Simulation summary

Compound, Space group, System, Functional, Result
ordered Mg0.5Zn0.5Al2O4, "F-43m, #216", -, GGA-PBEsol, lattice constant a 8.102 Å; ρ 4.067 g/cc; mean nearest-neighbor separation 1.923 Å; mean separation ⟨d⟩ between aluminum and its 6 closest neighbors 1.920 Å
PtHfSSe3, "Pm, #6", -, PBE+D3(BJ), lattice constant a 5.765 Å; b 3.682 Å; unit cell dimension c 6.041 Å
TiW, Cmmm, "Hf substituting for Ti, 1 in 16", MACE-MPA-0 (machine-learned potential), energy of substitution 0.48 eV
Ta2CS, "R-3m, #166", "(11-20) surface plane, 14.6 Å thin film", GGA-PBE, electronic DOS in a window of about ±0.2 eV centered on the Fermi energy 0.418 states/eV per atom